DFT results

MgLa2Ni3Sb4 (magnesium lanthanum nickel antimonide) in P-4m2, tetragonal, neutral point defect Sb_i, 30 atoms/cell by DFT (LDA) → density of states within about 0.4 eV of the Fermi energy 0.447 states/eV per atom
Ga4Se3Te3 in Cm, neutral Se vacancy (site 2 of 3), 30-atom cell by DFT-PBEsol → calculated largest spacing between adjacent energy levels near the Fermi level 0.823 eV, calculated ε(lowest unoccupied) − ε(highest occupied) 0.823 eV
NbTe2 (niobium telluride) in P-6m2, hexagonal by HSE06+D3(BJ) (remark: doubtful: it includes the strain energy of another functional's geometry) → formation energy -0.51 eV/atom
AuSb2S2 in P21/m, sheet, 2 layers by r2SCAN+SOC (remark: doubtful) → WF 5.28 eV
La2RuIrP2O2 in P-4m2, tetragonal, neutral point defect V_P, 32-atom supercell, elemental reference states by DFT-PBEsol → defect formation enthalpy ΔH_f 3.67 eV
Cd2Zn2S3Se in Amm2, Hg substituting for Zn, 1 in 8 by SG4 (remark: doubtful: it includes the strain energy of another functional's geometry) → ΔE_sub 1.14 eV
CaRuBN in P4/nmm, tetragonal, point defect C_N, substituted fraction x = 1/8 by DFT-r2SCAN → density of states within about 0.4 eV of the Fermi energy 0.528 states/eV per atom
AlBSb2 in I-42d, tetragonal by DFT-r2SCAN → mean atomic volume 25.0 A^3/atom